DFT results

## Sr$_{2}$CaMgCu$_{4}$Sb$_{4}$ [C2/m, monoclinic], +1% biaxial strain in the (001) plane
HSE06 results
density of states within about 0.4 eV of the Fermi level: 0.054 states/eV per atom

## BaCoC$_{2}$O$_{6}$ [R$\bar{3}$m, rhombohedral], spins alternating (0001) planes
PBEsol results
density of states within about 0.4 eV of the Fermi level: 0.329 states/eV per atom
largest spin moment on one atom: 2.537 μB
energy relative to the ferromagnetic start: 0.68 meV per Co atom

## TaRe$_{3}$S$_{4}$Te$_{4}$ [Pm, monoclinic]
r²SCAN+D3(BJ) results
density of states within about 0.4 eV of the Fermi level: 0.200 states/eV per atom

## CoAg$_{3}$Au$_{3}$In$_{5}$ [P3m1, trigonal]
PBEsol+SOC results
density of states within about 0.4 eV of the Fermi level: 0.632 states/eV per atom
largest spin moment on one atom: 1.725 μB
largest orbital moment on one atom, in size: 0.277 μB

## In$_{4}$Ga$_{3}$P$_{5}$As$_{2}$ [R3m, rhombohedral]
r2SCAN results
density of states within about 0.4 eV of the Fermi level: 0.412 states/eV per atom

## TiVSn2S8 [P2/m], -1% biaxial strain in the (001) plane
rev-vdW-DF2 results
density of states within about 0.4 eV of the Fermi level: 0.395 states/eV per atom
spin polarisation near the Fermi level: 30.62 %
largest spin moment on one atom: 0.663 μB
energy relative to the unstrained cell: 1.345 meV/atom
mean in-plane stress, positive in tension: -0.918 GPa

## Ni$_{5}$Si [Pmmn, orthorhombic], no spin
MS-PBEl results
density of states within about 0.4 eV of the Fermi level: 1.135 states/eV per atom

## La$_{2}$AgSb$_{2}$O [C2/m, monoclinic]
EV93 results
density of states within about 0.4 eV of the Fermi level: 0.157 states/eV per atom

## NbVReMoB$_{4}$ [Amm2, orthorhombic]
r2SCAN results
density of states within about 0.4 eV of the Fermi level: 0.411 states/eV per atom

## NbMoTe$_{4}$ [P$\bar{3}$m1, trigonal], +2% biaxial strain in the (0001) plane, other dimensions held
HSE06 results
density of states within about 0.4 eV of the Fermi level: 0.345 states/eV per atom

## Hf$_{3}$NbZn$_{8}$ [P3m1, trigonal]
PBEsol results
density of states within about 0.4 eV of the Fermi level: 0.852 states/eV per atom

## Pb$_{8}$Te$_{3}$SeH$_{8}$ [C2/m, monoclinic]
AM05 results
density of states within about 0.4 eV of the Fermi level: 0.168 states/eV per atom